When a (0 1 0) slab of TiPt [Pnma] (film thickness 8.9 Å) is calculated with DFT-r2SCAN, the work function Φ is 4.75 eV.
We ran TASK on a (0 0 1) slab of Pd8CuSi2 [Immm] (film thickness 17.1 Å) and found that its work function Φ is 4.63 eV.